Formula  Case  Theory  Remark  a_iso for ⁶⁹Ga [MHz]  Principal value of A(⁶⁹Ga) with the smallest magnitude [MHz]  Gallium-69 principal hyperfine parameter A of intermediate magnitude [MHz]  ⁶⁹Ga hyperfine coupling A_zz (largest-magnitude principal value) [MHz]
amorphous gallium zinc oxide with an atomic Ga:Zn ratio of 1:1  Ga atom (neighbours O at 1.78, 1.83 and 1.87 Å; nearest metal Ga at 2.83 Å; 2.29 Å from the defect) at an O vacancy holding one H (charge 0; as H on metal; the missing O was bonded to 2 Ga and 1 Zn; nearest metals Zn at 1.9 Å, Ga at 1.9 Å, Ga at 2.3 Å, Zn at 3.3 Å and Ga at 3.3 Å)  HSE06 on r2SCAN geometries  not checked against measurements; a learned potential made the glass; this method's Ga and In couplings were 30 to 70% too small in two measured radicals; the isotropic part lacks core polarization; this form is never the stable one in HSE06  523  471  473  626
underdense amorphous InGaZnO4 of density 5.24 g/cm³  Ga atom (neighbours O at 1.78 and 1.91 Å; H at 1.71 Å; nearest metal Ga at 2.96 Å; 1.69 Å from the defect) with the most spin in its sphere at an O vacancy holding one H (charge 0; as H on metal; the missing O was bonded to 2 Ga and 1 Zn; nearest metals Ga at 1.7 Å, Ga at 1.8 Å, Zn at 3.1 Å, Zn at 3.4 Å and In at 3.8 Å)  DFT-r2SCAN  not checked against measurements; a learned potential made the glass; this method's Ga and In couplings were 30 to 70% too small in two measured radicals; the isotropic part lacks core polarization; this form is never the stable one in HSE06  1910  1836  1841  2054
amorphous gallium zinc oxide with an atomic Ga:Zn ratio of 5:1  Ga atom (neighbours O at 1.78, 1.84, 1.90 and 1.91 Å; nearest metal Ga at 2.92 Å; 4.43 Å from the defect) at an O vacancy (charge +1; the missing O was bonded to 3 Ga; nearest metals Ga at 1.5 Å, Ga at 1.9 Å, Ga at 2.2 Å, Ga at 3.2 Å and Ga at 3.6 Å)  DFT-r2SCAN  not checked against measurements; a learned potential made the glass; this method's Ga and In couplings were 30 to 70% too small in two measured radicals; the isotropic part lacks core polarization; this form is never the stable one in HSE06  22.1  20.0  20.7  25.6
non-crystalline Ga2O3  Ga atom (neighbours O at 1.90, 1.94, 1.95, 1.97, 1.99 and 2.21 Å; nearest metal Ga at 2.94 Å; 4.88 Å from the defect) at an O vacancy (charge +1; the missing O was bonded to 3 Ga; nearest metals Ga at 1.9 Å, Ga at 2.0 Å, Ga at 2.2 Å, Ga at 3.1 Å and Ga at 3.3 Å)  HSE06 on r2SCAN geometries  not checked against measurements; a learned potential made the glass; this method's Ga and In couplings were 30 to 70% too small in two measured radicals; the isotropic part lacks core polarization; this form is never the stable one in HSE06  50.0  48.1  48.4  53.6
amorphous indium gallium oxide with an atomic In:Ga ratio of 1:5  Ga atom (neighbours O at 1.80, 1.82, 1.85 and 1.90 Å; nearest metal Ga at 3.00 Å; 3.07 Å from the defect) at interstitial H (charge 0; as unbonded H; nearest metals Ga at 2.2 Å, Ga at 2.9 Å, Ga at 3.0 Å, Ga at 3.1 Å and Ga at 3.1 Å)  HSE06 on r2SCAN geometries  a learned potential made the glass; this method's Ga and In couplings were 30 to 70% too small in two measured radicals; the isotropic part lacks core polarization; this form is never the stable one in HSE06  -11.3  -10.7  -11.4  -11.8
a-In–Ga–Zn–O with cation ratio In:Ga:Zn = 1:2:1  Ga atom (neighbours O at 1.87, 1.91 and 1.92 Å; nearest metal Zn at 2.99 Å; 1.64 Å from the defect) with the most spin in its sphere at an O vacancy (charge +1; the missing O was bonded to 2 Ga and 1 Zn; nearest metals Ga at 1.6 Å, Zn at 2.6 Å, Ga at 2.7 Å, Ga at 2.9 Å and Ga at 3.1 Å)  LAK on r2SCAN geometries  not checked against measurements; a learned potential made the glass; the isotropic part lacks core polarization; this form is never the stable one in HSE06  3287  3210  3211  3440